We ran r2SCAN on RbAlTi3O8 [Cm] and found that its mean Bader atomic volume of rubidium is 21.3 Å3, its mean Bader atomic volume of aluminum is 3.3 Å3, its mean Bader atomic volume of titanium is 6.8 Å3 and its mean Bader atomic volume of oxygen is 13.0 Å3.
When Li2TlScCl6 [R-3, No. 148] is calculated with r2SCAN+rVV10, the principal EFG component Vzz at the Sc site is 0.35 ×10²¹ V/m², the η of the EFG at Sc is 0.00, the unsigned quadrupole coupling constant (QCC) of Sc is 1.84 MHz, the Sc NQR frequency ν_NQR (highest line) is 0.394 MHz, the principal EFG component Vzz at the Cl site is 4.17 ×10²¹ V/m² and the η of the EFG at Cl is 0.25.
We ran r2SCAN on GeTa3(PO4)6 [R3, No. 146] and found that its band gap pressure coefficient is 38.2 meV/GPa, its calculated dE_g/d ln V is -2.46 eV, its calculated direct band gap deformation potential ∂Eg,dir/∂ln V is -2.42 eV and its bulk modulus of elasticity is 64.6 GPa.
When NbMoTe4 [Pm] is calculated with r2SCAN+rVV10, the logarithmic volume derivative of the magnetic moment is 5.63 and the bulk modulus of elasticity is 34.4 GPa.
We ran r2SCAN+rVV10 on AuTa2S6 [C2/m, No. 12] and found that its average Bader charge of Au is 0.24 e, its average Bader charge of Ta is 2.08 e and its average Bader charge of S is -0.73 e.
We ran r2SCAN on CaCo4Sn12 [Im-3] and found that its atomic volume is 23 A^3/atom.
We ran r2SCAN on Y3Ga12Al [P4/mmm] and found that its plasma energy is 5.31 eV, its Fermi velocity vF (rms) is 7.63 ×10⁵ m/s, its ρ·λ is 14.6 ×10⁻¹⁶ Ω m², its lowest Drude plasma frequency is 4.20 eV, its largest principal plasma frequency is 5.79 eV and its best-axis ρλ is 13.0 ×10⁻¹⁶ Ω m².
When BaGaGe [P-6m2, No. 187] is calculated with r2SCAN, the Im ε_inter at ħω = 0.5 eV is 0.97, the Im ε_inter at ħω = 0.75 eV is 4.7, the Im ε_inter at ħω = 1 eV is 18, the Im ε_inter at ħω = 1.25 eV is 10, the Im ε_inter at ħω = 1.5 eV is 8.4 and the Im ε_inter at ħω = 2 eV is 14.
We ran r2SCAN on Sc2MoC2 [C2/c] and found that its mean Bader atomic volume of scandium is 11.1 Å3, its mean Bader atomic volume of molybdenum is 19.6 Å3 and its mean Bader atomic volume of carbon is 14.2 Å3.
When NdCrOSe2 [C2/m, No. 12] is calculated with r2SCAN, the Se 4p orbital occupancy per atom is 4.6 and the selenium 4p band centre (filled states only, Fermi level at zero) is -3.35 eV.
When SmCu2O4 [C2/c, No. 15] is calculated with r2SCAN, the energy separation to the next valence band of the same spin is 0.76 eV.
We ran r2SCAN on Hf2VAl [P4/mmm, No. 123] and found that its average Bader charge of Hf is 0.63 e, its average Bader charge of V is -0.30 e and its average Bader charge of Al is -0.96 e.